| Formula | System | Functional | Remark | Ir 4f7/2 core-level binding energy relative to E<sub>F</sub> (calibrated against one experimental peak) [eV] | Ir 4f7/2 binding energy shift relative to the substrate peak [eV] |
|---|---|---|---|---|---|
| (2×2) phase of fcc-site O on Ir(111) at 1/4 ML coverage | surface Ir atom (bonded to 9 Ir, and to O of the adsorbate; 1.2 Å below the adsorbate-free surface's top heavy atom) beside reacted H2O2 (split into 2 × OH (on Ir)), surface coverage 0.98 nm⁻² | RPBE ΔSCF on r2SCAN+rVV10 geometries | other products may be lower | 60.67 | -0.14 |